Calculated properties

| Formula | System | Method | Remark | Defect binding energy (positive if binding is favorable) relative to H_i placed 8.5 Å inside the Si, with the Fermi energy at the VBM of Si [eV] | Binding energy EB (reference: H interstitial 8.5 Å into the Si, EF = (EC + EV)/2 in Si, positive means bound) [eV] | Energy gained on trapping H from an interstitial site 8.5 Å deep in the Si with EF at the bottom of the Si conduction band [eV] |
|---|---|---|---|---|---|---|
| N_Si–H complex near the Si(001)/Si3N4 interface | at a depth of 9.0 Å in the Si from interface 2 | DFT-r2SCAN | one site in one model; the passivant doesn't stay bonded at the defect; not checked against measurements | 1.63 | 2.01 | 1.98 |